First-principles data

the reaction Mo(C6H6)2* + O* → Mo(cyclo[CCHCHCHCHCH])(C6H6)* + OH* on Mo(110) precovered with 4.6 O per nm², 1.75 nm² cell by harmonic transition-state theory on optB88-vdW//rev-vdW-DF2 (remark: the same calculation in rev-vdW-DF2 missed its lab check on clean surfaces' barriers; may be too fast, as any rise to the separated fragments isn't counted) => common logarithm of the rate constant of the forward reaction in s⁻¹ per site, at 200 °C and unit coverages -2.9, common logarithm of the rate constant of the forward reaction in s⁻¹ per site, at 300 °C and unit coverages -0.1, common logarithm of the rate constant of the forward reaction in s⁻¹ per site, at 400 °C and unit coverages 1.9
(210) surface of rock salt (Fm-3m) MgO, with water at a chemical potential of -1.0 eV from a free molecule's energy at 0 K, lowest termination found by r²SCAN+rVV10 (remark: this method missed its lab check) => surface energy 1.02 J/m²
substitutional nitrogen impurity (N_O) in amorphous InGaZnO4, at the oxygen site bound to gallium at 1.89 and 1.89 Å and to indium at 2.20 Å before defect formation by HISS (remark: a learned potential made the glass; not checked against measurements, and a related check on crystals missed; a single hole may be bound too weakly; one site in one model) => effective U parameter (correlation energy) 0.59 eV
α-alumina, P interstitial, 1×10²⁰ cm⁻³ of defects in the +3 charge state, neglecting phonon-carrier scattering by PBEsol (partly with r²SCAN force constants) + T-matrix and Boltzmann transport (remark: the same calculation in r2SCAN missed its lab check on dopants that give free carriers; the defect's scattering is probably a little low) => mean phonon scattering rate at 2 THz due solely to defect-induced IFC changes 1.6 ns⁻¹, mean phonon scattering rate at 3 THz due solely to defect-induced IFC changes 9.3 ns⁻¹, mean phonon scattering rate at 4 THz due solely to defect-induced IFC changes 41 ns⁻¹, mean phonon scattering rate at 6 THz due solely to defect-induced IFC changes 350 ns⁻¹, mean phonon scattering rate at 8 THz due solely to defect-induced IFC changes 300 ns⁻¹, mean phonon scattering rate at 12 THz due solely to defect-induced IFC changes 280 ns⁻¹
3C-silicon carbide, N interstitial, 3C polytype, charge 0, spin 1/2, about C2v symmetry, nucleus: Si with 4 C at 1.79 to 1.90 Å, 1.79 Å from the atom with the most spin, mean of 2 alike by hybrid DFT (HSE06) (remark: the isotropic part lacks core polarization) => Fermi-contact hyperfine coupling a for silicon-29 37.3 MHz, ²⁹Si dipolar hyperfine coupling T (A∥ = a_iso + 2T) 1.05 MHz
reaction Cu(hfac)2* → Cu(hfac)* + hfac* on Cu(111), hfac: hexafluoroacetylacetonate by rev-vdW-DF2 => Cu-O bond length in the transition state (breaking bond) 2.46 Å, ν‡ (magnitude of the imaginary frequency, fixed slab) 44 cm^-1, Bader charge on the adsorbate in the transition state (net) -1.02 e, ΔZPE‡ (forward) 0.00 eV
Q³ α-cristobalite SiO2(101) surface (4.9 SiOH nm⁻²), band of the bend of OH bonded to Si (mixed with the motion of the slab's own bonds; the higher in wavenumber of 2 such; 3 modes per cell) at the reacting site before the step Mo(CO)6 → Mo(CO)5* + CO, 1.6 nm² supercell by r²SCAN+rVV10 (remark: not checked against measurements) => infrared intensity per cell for polarization perpendicular to the surface 49 km/mol
Si (Fd-3m) substitutionally doped with 1.5×10²¹ cm⁻³ Al (3.12 at.%), neutral dopants arranged periodically, fixed undoped r2SCAN cell, without spin-orbit interaction by LAK on r²SCAN geometries (remark: not checked against measurements) => shift caused by doping in the lowest of the levels split from the top of the valence band -0.899 eV, spectral weight of the lowest VBM-derived level 7 %, ΔE on doping of the 2nd-lowest split VBM level 0.213 eV, Bloch spectral weight of the second level of the split VBM in order of increasing energy 92 %